Calculated properties

silver bromide (AgBr), sheet
functional: DFT (PBEsol)
mean distance to the nearest neighbour: 2.712 Å
height between the outermost atoms: 3.899 Å
lattice constant a: 4.248 Å
mean distance from the Ag site to its 7 nearest neighbours: 2.806 Å

potassium palladium carbide (K2PdC2) in P-3m1, -2.25% biaxial strain in the (10-10) plane
functional: PET-OMAD-S (machine-learned potential)
energy relative to the unstrained cell: 13.17 meV/atom
mean in-plane stress, positive in tension: -3.851 GPa

Ge7Si in P3m1
functional: revTPSS
remark: doubtful: the gap is so narrow that the bands may be crossed or inverted
computed band gap: 0.10 eV

titanium vanadium silver oxide (Ti2V6AgO13) in P1
functional: PBE+U
magnetic moment: 0.41 μB per atom

tantalum niobium oxide (TaNbO5) in Pm
functional: vdW-DF-cx
remark: doubtful
hole mass (harmonic mean over directions): 2.141 m_e

MnCrPGe in Cm, -3% uniaxial strain along [100], other dimensions held
functional: DFT (PBEsol)
remark: doubtful
density of states within about 0.4 eV of the Fermi level: 0.747 states/eV per atom
largest spin moment on one atom: 1.333 μB
energy relative to the unstrained cell: 8.988 meV/atom
uniaxial stress, positive in tension: -7.749 GPa

InAlPBi in R3m
functional: AM05
remark: doubtful: it includes the strain energy of another functional's geometry
formation energy: 0.02 eV per atom

hafnium manganese iron silicide (Hf6Mn8Fe8Si7) in R3m
functional: DFT (PBE)
largest spin moment on one atom: 2.010 μB

AlBN2 in P-3m1, at 6 GPa
functional: PBEsol+D3
hole mass (harmonic mean over directions): 2.217 m_e

antifluorite Be2C
functional: DFT (PBE)
hole mass (harmonic mean over directions): 0.299 m_e

Y3NaS3TeSe in P-6
functional: DFT (PBE)
remark: doubtful: it includes the strain energy of another functional's geometry
formation energy: -1.41 eV per atom

Ag2TaNbO6 in R3, +4.5% biaxial strain in the (0001) plane, other dimensions held
functional: HSE06@PBE
computed band gap: 3.69 eV

PTaC2 in P63mc
functional: PBE+D3(BJ)
volume: 11.6 Å³ per atom

titanium vanadium sulfide (Ti3VS8) in P2/m
functional: PBE+D3(BJ)
volume: 17.4 Å³ per atom

calcium silver oxide (CaAg2O2) in I41/amd
functional: DFT (PBEsol)
electron effective mass: 0.98 electron masses

yttrium scandium aluminum nitride (YScAlN3) in Amm2
functional: PET-OMat-S (machine-learned potential)
volume: 12.1 Å³ per atom

intermetallic Ta3Fe2Rh in Cmmm
functional: DFT (PBE)
lattice constant a: 4.382 Å
lattice constant b: 13.08 Å
lattice constant c: 3.165 Å

lead cadmium bromide (PbCdBr4), sheet
functional: WC
ionization energy: 6.69 eV

Mg3Cd in P63/mmc
functional: DFT (PBE)
remark: doubtful: the k-mesh, or the interpolation on it, may be too coarse
density of states at the Fermi level: 0.393 states/eV per atom

yttrium aluminum silicide (YAl2Si2) in P-3m1, at 4 GPa
functional: DFT (PBEsol)
remark: without LO-TO splitting
highest zone-center phonon: 405 cm⁻¹

chalcopyrite GaCuTe2, +0.75% uniaxial strain along [001]
functional: DFT (PBE)
mean transverse strain: -0.258 %

PdPtS2 in Pmmm, Pmmm order with 67% unlike pairs
functional: DFT (PBE)
volume: 19.2 Å³ per atom

RuCoSi4 in P4/mmm, at 4 GPa
functional: PET-OMat-S (machine-learned potential)
volume: 13.7 Å³ per atom

Ti2CGe in P63/mmc, on the lattice of Ti2CSn
functional: DFT (r2SCAN)
density of states within about 0.2 eV of the Fermi level: 0.474 states/eV per atom